| Formula | Symmetry | Method | Remark | DFT-RPBE adsorption energy of CO relative to that of COOH [eV] |
|---|---|---|---|---|
| Ru5Rh7 | Cmmm | RPBE | −0.91 eV on another face | -0.56 |